Task: estimate the HSE06 result for monoclinic ordered CaI$_{1.5}$Cl$_{0.5}$ (space group C2/m).
Answer: calculated layer band gap 5.10 eV

Task: estimate the r2SCAN+U+rVV10 result for tetragonal Ag$_{2}$CoBr$_{4}$ (space group I$\bar{4}$2m).
Answer: calculated layer band gap 2.65 eV and calculated layer least direct gap within one spin 2.73 eV

Q: What does HSE06 give for monoclinic C$_{32}$H$_{20}$Co$_{2}$N$_{2}$O$_{8}$ (space group C2/m)?
A: The calculated layer band gap is 2.85 eV.

Task: estimate the r2SCAN+rVV10 result for LiInBr4 (space group C2/m).
Answer: calculated layer band gap 3.09 eV and calculated layer least direct gap 3.15 eV